Computed values

PBEsol run on Si: silicon with 1 Cu and 2 H added, and 1 Si removed, in charge state −1, structure a568a3 finished: total energy change from the initial state = 0.73 eV